Computed values

Formula, Space group, Functional, Density of states N(E) averaged over approximately E_F ± 0.4 eV [states/eV per atom]
V10ScZr, C2/m, optB88-vdW, 1.606